Q: What does harmonic transition-state theory on RPBE//rev-vdW-DF2 give for the elementary step NH3* + F* → NH2* + HF* on Rh(211)?
A: The base-10 logarithm of the per-site reverse rate constant in s⁻¹ at 300 °C and unit coverages is 8.7.

Q: What does harmonic transition-state theory on r2SCAN+rVV10//rev-vdW-DF2 give for the reaction TiHBr3* + H* → TiBr3* + H2* on Al-terminated γ-TiAl(110) (remark: the same calculation in rev-vdW-DF2 missed its lab check on barriers; the energy of spin polarization is rev-vdW-DF2's; the saddle is only one stage's, and another may be higher; a lower path, on which other bonds change too, may exist; DFT didn't follow the whole path; the slab's lower magnetic state isn't used)?
A: The base-10 logarithm of the per-site reverse rate constant in s⁻¹ at 300 °C and unit coverages is 6.7.

Task: estimate the harmonic transition-state theory on RPBE//rev-vdW-DF2 result for the reaction MoOCl4* + SiH3* → MoOCl3* + SiH3Cl* on Si-terminated tetragonal MoSi2(112) (remark: the path may rise further; only an estimate, as no saddle converged).
Answer: base-10 logarithm of the per-site reverse rate constant in s⁻¹ at 300 °C and unit coverages 6.5

Task: estimate the harmonic transition-state theory on rev-vdW-DF2 result for the splitting of surface-bound MoO2(NH)Cl into surface-bound MoO2NCl and one hydrogen adatom on the (001) face of beta-Mo2N terminated by molybdenum and nitrogen (remark: this method missed its lab check on barriers).
Answer: base-10 logarithm of the per-site reverse rate constant in s⁻¹ at 300 °C and unit coverages 3.8

Task: estimate the harmonic transition-state theory on r2SCAN+rVV10//rev-vdW-DF2 result for the reaction SiClI* → SiI* + Cl* on Si-terminated NbSi2(10-12) (remark: the same calculation in rev-vdW-DF2 missed its lab check on barriers; a pose with a barely broken bond is lower).
Answer: base-10 logarithm of the per-site reverse rate constant in s⁻¹ at 300 °C and unit coverages 1.4

Task: estimate the harmonic transition-state theory on rev-vdW-DF2 result for the reaction Ta(CO)* → Ta* + CO* on Si-terminated TaSi2(10-12) (remark: this method missed its lab check on barriers).
Answer: base-10 logarithm of the per-site reverse rate constant in s⁻¹ at 300 °C and unit coverages 9.8

Task: estimate the harmonic transition-state theory on r2SCAN+rVV10//rev-vdW-DF2 result for the elementary step Al(CH2CHCH2)(C2H5)2* → Al(CH2CHCH2)(C2H5)* + C2H5* on CoAl(110) with mixed Al/Co termination (remark: the same calculation in rev-vdW-DF2 missed its lab check on barriers; close to its periodic image, so may depend on the cell's size; the barrier may be far too high, as the path may not begin at the reactant's lowest pose; the path may not begin at the reactant's pose; the slab's lower magnetic state isn't used).
Answer: base-10 logarithm of the per-site reverse rate constant in s⁻¹ at 300 °C and unit coverages 5.4 and log10 of the reactive sticking probability at 300 °C 0.0

Q: What does harmonic transition-state theory on r2SCAN+rVV10//rev-vdW-DF2 give for the reaction Mo((CH3)3CN)(N(CH3)2)2* → Mo((CH3)3CN)(N(CH3)2)* + N(CH3)2* on Mo(321) (remark: the same calculation in rev-vdW-DF2 missed its lab check on barriers; a ligand is bound by another atom than usual)?
A: The base-10 logarithm of the per-site reverse rate constant in s⁻¹ at 300 °C and unit coverages is -2.3.